DFT results

1. NaAl2S3I in Cm, -2.25% biaxial strain in the (001) plane: r2SCAN+rVV10 E(ε) − E(0) 6.179 meV atom⁻¹, avg. in-plane stress (+ = tension) -1.753 GPa
2. hexagonal AgAuAl2O4 in No. 187, +1% uniaxial strain along [0001]: r2SCAN meta-GGA E(ε) − E(0) 1.541 meV atom⁻¹, tension-positive uniaxial stress 4.649 GPa
3. trigonal SrSnV2O8 in No. 164, -1.5% biaxial strain in the (11-20) plane: r2SCAN meta-GGA E(ε) − E(0) 2.690 meV atom⁻¹, avg. in-plane stress (+ = tension) -1.881 GPa
4. cubic LiVCoAl in No. 216, -1.2% biaxial strain in the (001) plane: r2SCAN meta-GGA E(ε) − E(0) 3.101 meV atom⁻¹, avg. in-plane stress (+ = tension) -3.575 GPa
5. tetragonal Al3P2As in No. 119, +0.5% biaxial strain in the (001) plane: GFN1-xTB (tight binding) E(ε) − E(0) 0.321 meV atom⁻¹, avg. in-plane stress (+ = tension) 0.471 GPa
6. orthorhombic Mg5S3SeTe in No. 44, +2.25% shear strain between [100] and [010]: MS0 E(ε) − E(0) 0.527 meV atom⁻¹, τ_shear 0.297 GPa
7. kesterite copper zinc germanium sulfide in No. 82, +1.5% biaxial strain in the (110) plane: MACE-MPA-0+D3(BJ) (machine-learned potential) E(ε) − E(0) 3.658 meV atom⁻¹, avg. in-plane stress (+ = tension) 2.109 GPa
8. tetragonal MgInBr2Cl in No. 123, +3% uniaxial strain along [110]: SevenNet-0 (machine-learned potential) E(ε) − E(0) 2.188 meV atom⁻¹, tension-positive uniaxial stress 0.820 GPa
9. BaTiP2S8 in P-3, +4.5% biaxial strain in the (0001) plane: PET-OMat-S+D3(BJ) (machine-learned potential) E(ε) − E(0) 21.66 meV atom⁻¹, avg. in-plane stress (+ = tension) 3.321 GPa
10. Ba2SrCu3O6 in C2/m, +0.8% biaxial strain in the (100) plane: DFT (PBEsol) E(ε) − E(0) 1.317 meV atom⁻¹, avg. in-plane stress (+ = tension) 1.846 GPa
11. monoclinic Be2Zn2TeSe3 in No. 6, -2% biaxial strain in the (100) plane: r2SCAN+SOC E(ε) − E(0) 8.143 meV atom⁻¹, avg. in-plane stress (+ = tension) -3.168 GPa
12. orthorhombic NbVO5 in No. 31, +2.4% biaxial strain in the (001) plane: PET-MAD-S 1.6 (machine-learned potential) E(ε) − E(0) 6.252 meV atom⁻¹, avg. in-plane stress (+ = tension) 3.050 GPa
13. rhombohedral NaLi2BiI6 in No. 146, +3% biaxial strain in the (0001) plane: r2SCAN meta-GGA E(ε) − E(0) 5.670 meV atom⁻¹, avg. in-plane stress (+ = tension) 0.804 GPa
14. tetragonal GaAlN2 in No. 123, +1% biaxial strain in the (100) plane: rMS-RPBEl E(ε) − E(0) 1.063 meV atom⁻¹, avg. in-plane stress (+ = tension) 5.604 GPa
15. tetragonal Ir4PdAuZn6 in No. 139, +2% uniaxial strain along [001], other dimensions held: PET-MAD-S 1.6 (machine-learned potential) E(ε) − E(0) 3.920 meV atom⁻¹, tension-positive uniaxial stress 4.354 GPa
16. TaMnIrAl in F-43m, -0.75% uniaxial strain along [111]: r2SCAN meta-GGA E(ε) − E(0) 0.940 meV atom⁻¹, tension-positive uniaxial stress -2.885 GPa
17. beta-vanadium pentoxide in No. 11, -1.2% biaxial strain in the (001) plane: SCAN+rVV10 E(ε) − E(0) 2.630 meV atom⁻¹, avg. in-plane stress (+ = tension) -3.737 GPa
18. LaTaO4 in Cmc21, -3% biaxial strain in the (100) plane: r2SCAN meta-GGA E(ε) − E(0) 17.90 meV atom⁻¹, avg. in-plane stress (+ = tension) -7.228 GPa
19. chalcopyrite cadmium tin arsenide, +1.6% biaxial strain in the (110) plane: N12 E(ε) − E(0) 4.094 meV atom⁻¹, avg. in-plane stress (+ = tension) 1.548 GPa
20. CsBeBrCl2 in Cc, +2.4% uniaxial strain along [100], other dimensions held: DFT (PBEsol) E(ε) − E(0) 1.175 meV atom⁻¹, tension-positive uniaxial stress 0.487 GPa
21. trigonal YScAlN3 in No. 156, +1.6% uniaxial strain along [1-100]: PET-OMAD-S (machine-learned potential) E(ε) − E(0) 2.305 meV atom⁻¹, tension-positive uniaxial stress 4.067 GPa
22. tetragonal beryllium oxide in No. 136, +2.4% biaxial strain in the (001) plane: DFT (PBEsol) E(ε) − E(0) 9.728 meV atom⁻¹, avg. in-plane stress (+ = tension) 9.458 GPa
23. O3-sodium cobalt oxide, -1% biaxial strain in the (0001) plane: AM05+U E(ε) − E(0) 2.398 meV atom⁻¹, avg. in-plane stress (+ = tension) -3.870 GPa
24. Au in Fm-3m, +3% uniaxial strain along [110]: EAM (force field) E(ε) − E(0) 3.546 meV atom⁻¹, tension-positive uniaxial stress 1.925 GPa
25. Cu3Au-type Pd3Sn, +2% biaxial strain in the (110) plane: r2SCAN meta-GGA E(ε) − E(0) 9.976 meV atom⁻¹, avg. in-plane stress (+ = tension) 4.873 GPa
26. cubic Mn2CoGe in No. 216, -2% biaxial strain in the (001) plane: PET-OMat-S (machine-learned potential) E(ε) − E(0) 7.225 meV atom⁻¹, avg. in-plane stress (+ = tension) -4.773 GPa
27. cubic lithium antimonide, +2% biaxial strain in the (001) plane: SevenNet-0 (machine-learned potential) E(ε) − E(0) 1.212 meV atom⁻¹, avg. in-plane stress (+ = tension) 0.549 GPa
28. tetragonal MgZr3 in No. 139, +1.5% biaxial strain in the (001) plane: r2SCAN meta-GGA E(ε) − E(0) 4.227 meV atom⁻¹, avg. in-plane stress (+ = tension) 1.998 GPa
29. rhombohedral Ga2Al3P3As2 in No. 160, +0.5% biaxial strain in the (0001) plane: r2SCAN+rVV10 E(ε) − E(0) 0.634 meV atom⁻¹, avg. in-plane stress (+ = tension) 0.950 GPa
30. tetragonal K2AgSbO4 in No. 82, -1% biaxial strain in the (001) plane: vdW-DF3-opt2 E(ε) − E(0) 0.923 meV atom⁻¹, avg. in-plane stress (+ = tension) -0.720 GPa
31. trigonal ScIn2N3 in No. 164, -1.5% biaxial strain in the (0001) plane: r2SCAN meta-GGA E(ε) − E(0) 8.277 meV atom⁻¹, avg. in-plane stress (+ = tension) -6.999 GPa
32. tetragonal GaAl2BN4 in No. 121, -3% biaxial strain in the (001) plane, other dimensions held: r2SCAN meta-GGA E(ε) − E(0) 31.30 meV atom⁻¹, avg. in-plane stress (+ = tension) -18.63 GPa